According to r²SCAN, SrNiRh2Ga4 [R-3m] has a permittivity at 633 nm (ε1) of -7.4 and a permittivity at 633 nm (ε2) of 13.
According to r²SCAN, VFeNiGa [I-4m2, #119] has a permittivity at 633 nm (ε1) of 7.0 and a permittivity at 633 nm (ε2) of 29.
According to r²SCAN, Zn5Ga2Al4 [C2/m, #12] has a permittivity at 633 nm (ε1) of -38 and a permittivity at 633 nm (ε2) of 33.
At the r²SCAN level, ScMg2In [Amm2, #38] shows a permittivity at 633 nm (ε1) of -6.9 and a permittivity at 633 nm (ε2) of 21.
According to r²SCAN, La2TiRh3P4 [P-4m2, #115] has a permittivity at 633 nm (ε1) of 9.1 and a permittivity at 633 nm (ε2) of 18.
According to r²SCAN, ThHg3 [P63/mmc, #194] has a permittivity at 633 nm (ε1) of -9.8 and a permittivity at 633 nm (ε2) of 13.
At the r²SCAN level, Mn2NiSi [I-4m2, #119] shows a permittivity at 633 nm (ε1) of 3.7 and a permittivity at 633 nm (ε2) of 22.
At the r²SCAN level, SrCaZnIn [F-43m, #216] shows a permittivity at 633 nm (ε1) of -4.3 and a permittivity at 633 nm (ε2) of 12.
According to r²SCAN, Ni5Pt3 [P4/mmm, #123] has a permittivity at 633 nm (ε1) of -16 and a permittivity at 633 nm (ε2) of 20.
At the r²SCAN level, CaPd2Ga3 [P6/mmm, #191] shows a permittivity at 633 nm (ε1) of -10 and a permittivity at 633 nm (ε2) of 12.
At the r²SCAN level, Nb3CuN [Cmcm] shows a permittivity at 633 nm (ε1) of 2.0 and a permittivity at 633 nm (ε2) of 27.
At the r²SCAN level, La2Ga6Al [P-3m1, #164] shows a permittivity at 633 nm (ε1) of -2.8 and a permittivity at 633 nm (ε2) of 32.
According to r²SCAN, Y2Pd3PtSi4 [P-4m2] has a permittivity at 633 nm (ε1) of -1.9 and a permittivity at 633 nm (ε2) of 14.
According to r²SCAN, Y3ScPt12 [P4/mmm, #123] has a permittivity at 633 nm (ε1) of 22 and a permittivity at 633 nm (ε2) of 22.
At the r²SCAN level, Ti5TaSn2 [P-4m2, #115] shows a permittivity at 633 nm (ε1) of -0.69 and a permittivity at 633 nm (ε2) of 23.
At the r²SCAN level, Pt2PdSn [P4/mmm, #123] shows a permittivity at 633 nm (ε1) of -2.0 and a permittivity at 633 nm (ε2) of 43.
At the r²SCAN level, MgZrPd4Zn2 [P4/mmm, #123] shows a permittivity at 633 nm (ε1) of -1.5 and a permittivity at 633 nm (ε2) of 12.
According to r2SCAN+rVV10, Sr2BiS4 [Pbam, #55] has a permittivity at 633 nm (ε1) of 3.5 and a permittivity at 633 nm (ε2) of 1.0.
At the r²SCAN level, Rh3Zn8 [C2/m, #12] shows a permittivity at 633 nm (ε1) of -3.6 and a permittivity at 633 nm (ε2) of 15.
According to r²SCAN, La3MoC3 [Cmcm, #63] has a permittivity at 633 nm (ε1) of 9.2 and a permittivity at 633 nm (ε2) of 14.
At the r²SCAN level, YZrB4 [P6/mmm, #191] shows a permittivity at 633 nm (ε1) of 10 and a permittivity at 633 nm (ε2) of 11.
At the r²SCAN level, Ni9IrGe2 [P4/mmm, #123] shows a permittivity at 633 nm (ε1) of -13 and a permittivity at 633 nm (ε2) of 25.
According to r²SCAN, HoCu2Ge2 [I4/mmm, #139] has a permittivity at 633 nm (ε1) of -1.8 and a permittivity at 633 nm (ε2) of 16.
According to r²SCAN, Ca2Pd12P7 [P-3, #147] has a permittivity at 633 nm (ε1) of -3.8 and a permittivity at 633 nm (ε2) of 16.